HSE06-D3(BJ)//r²SCAN+rVV10 run on a-Al2O3 (7.2 OH/nm²) bearing O-MoOCl3* from O-H* + MoOCl4 → O-MoOCl3* + HCl, H2 adsorbed, A = 1.11 nm² per cell (remark: not checked against measurements; one patch of a glass that a learned potential made; the slab has a lower form) finished: adsorption energy for molecular (undissociated) adsorption, negative if favourable = -0.14 eV
ωB97M-V//r²SCAN+rVV10 run on methyl-functionalized amorphous SiO2 (model of SiOCH) with 2.8 Si-CH3/nm² and 1.4 OH/nm², HfCl4 adsorbed on a full inhibitor layer of (dimethylamino)trimethylsilane (bound by SiMe3(NMe2) + H* → SiC3H9* + C2H7N; 0.7 per nm²), A = 1.45 nm² per cell (remark: not checked against measurements; one patch of a glass that a learned potential made; the slab may have a lower form) finished: adsorption energy for molecular (undissociated) adsorption, negative if favourable = -0.50 eV
ωB97M-V//r²SCAN+rVV10 run on AlN(0001) with three NH2 and one NH3 per four surface Al atoms, methoxo(methyl)bis(methylcyclopentadienyl)hafnium adsorbed, A = 1.00 nm² per cell (remark: not checked against measurements; the polar slab has an unscreened field) finished: adsorption energy for molecular (undissociated) adsorption, negative if favourable = -0.94 eV
r²SCAN+rVV10 run on Ru(0001) (clean surface), tetrakis(dimethylamido)hafnium adsorbed on a full inhibitor layer of 1,2,4-triazole (bound by triazole → C2H3N3*; 3.8 per nm²), A = 1.57 nm² per cell (remark: not checked against measurements) finished: adsorption energy for molecular (undissociated) adsorption, negative if favourable = -0.94 eV
ωB97M-V//r²SCAN+rVV10 run on amorphous HfO2 with 6.7 OH per nm², bis(ethylcyclopentadienyl)ruthenium adsorbed on a full inhibitor layer of acetic acid (bound by AcOH + OH* → C2H3O2* + H2O; 6.7 per nm²), 1.19 nm² cell (remark: not checked against measurements; one patch of a glass that a learned potential made) finished: adsorption energy for molecular (undissociated) adsorption, negative if favourable = -0.87 eV
r²SCAN+rVV10 run on Cu(111) (clean surface), RuO4 adsorbed on a full inhibitor layer of 3-hexyne (bound by hexyne → C6H9* + ½ H2; 2.7 per nm²), less one molecule per cell,, A = 1.48 nm² per cell (remark: not checked against measurements) finished: adsorption energy for molecular (undissociated) adsorption, negative if favourable = -3.48 eV
optB88-vdW//r²SCAN+rVV10 run on Mo(110) (clean surface), Mo(CO)6 adsorbed on a full inhibitor layer of methanethiol (bound by MeSH → CH3S* + ½ H2; 7.8 per nm²), A = 1.54 nm² per cell (remark: not checked against measurements) finished: adsorption energy for molecular (undissociated) adsorption, negative if favourable = -0.55 eV
rev-vdW-DF2//r²SCAN+rVV10 run on W(110) (clean surface), MoCl5 adsorbed on a full inhibitor layer of 1,2,4-triazole (bound by triazole → C2H3N3*; 2.7 per nm²), less one molecule per cell,, A = 1.48 nm² per cell (remark: not checked against measurements) finished: adsorption energy for molecular (undissociated) adsorption, negative if favourable = -6.20 eV
r²SCAN+rVV10 run on bare TiN(100) slab, RuO4 adsorbed, A = 1.16 nm² per cell (remark: not checked against measurements; the adsorbed molecule has a nearly broken bond) finished: adsorption energy for molecular (undissociated) adsorption, negative if favourable = -8.75 eV
optB88-vdW//r²SCAN+rVV10 run on Pt(111) (clean surface), MoCl5 adsorbed on a full inhibitor layer of aniline (bound by aniline → aniline*; 1.8 per nm²), less one molecule per cell,, A = 1.67 nm² per cell (remark: not checked against measurements) finished: adsorption energy for molecular (undissociated) adsorption, negative if favourable = -3.03 eV
HSE06-D3(BJ)//r²SCAN+rVV10 run on amorphous TiO2 with 4.1 OH per nm², tetrakis(dimethylamido)hafnium adsorbed on a full inhibitor layer of bis(dimethylamino)dimethylsilane (bound by SiMe2(NMe2)2 + H* → SiC4H12N* + C2H7N; 2.0 per nm²), less one molecule per cell,, 1.46 nm² cell (remark: not checked against measurements; one patch of a glass that a learned potential made) finished: adsorption energy for molecular (undissociated) adsorption, negative if favourable = -2.00 eV
optB88-vdW//r²SCAN+rVV10 run on a-Si3N4 surface bearing 4.3 NH2 groups and 4.3 NH groups per nm², 1-hexyne adsorbed, A = 1.16 nm² per cell (remark: not checked against measurements; one patch of a glass that a learned potential made; the slab has a lower form) finished: adsorption energy for molecular (undissociated) adsorption, negative if favourable = -0.87 eV